compound & symmetry & system & functional & shear modulus μ [GPa] & modulus of elasticity [GPa] \\
\hline
Ni3Be & P4/mmm & spin-unpolarized & DFT (r2SCAN) & 100 & 260 \\
Ni2ZnP & Pmn21 & spin-unpolarized & DFT (r2SCAN) & 64 & 167 \\
Ti2InB2 & P-6m2 & - & DFT-PBE & 118 & 280 \\
Eu2GaSi3 & P-3m1 & - & DFT (r2SCAN) & 47 & 113 \\
LaPd3S4 & Pm-3n & - & DFT (r2SCAN) & 35 & 95 \\
Tl2Sn2S5 & C2/c & - & r²SCAN+rVV10 & 15 & 40 \\
spinel cobalt(II) chromite & - & - & r²SCAN+U & 82 & 217 \\
Cr2BeB2 & Immm & - & DFT (r2SCAN) & 206 & 478 \\
TaWC & P3m1 & - & DFT (r2SCAN) & 173 & 435 \\
SrPd2AuSb & P4/nmm & - & DFT (r2SCAN) & 26 & 71 \\
LiMnAs & P4/nmm & - & DFT (r2SCAN) & 36 & 87 \\
RbPd2HgTl & I-4m2 & - & DFT (r2SCAN) & 13 & 36 \\
WPt2Zn & P4/mmm & - & DFT (r2SCAN) & 104.1 & 272 \\
WCrPt2 & Pmm2 & - & DFT (r2SCAN) & 106 & 279 \\
Na2CoSe2 & Ibam & - & r²SCAN+rVV10 & 13 & 35 \\
LiLaCu2P2 & P-3m1 & - & DFT (r2SCAN) & 55 & 139 \\
FeTcF6 & R-3 & - & DFT (r2SCAN) & 25.4 & 58 \\
OsSbS & P21/c & - & DFT (r2SCAN) & 108 & 265 \\
PbZrS3 & Pnma & - & DFT (r2SCAN) & 36 & 93 \\
Ce2Co5B2 & R-3m & - & DFT-PBE & 79.8 & 207 \\
HgAu2SnSe4 & I222 & - & r²SCAN+rVV10 & 12 & 31 \\
alpha-quartz-type gallium(III) arsenate & P3121 & - & r²SCAN+rVV10 & 23 & 57 \\
PtZn2In & Cmcm & - & DFT (r2SCAN) & 27 & 72 \\
Hf2ReB6 & P6/mmm & - & DFT (r2SCAN) & 209.7 & 503 \\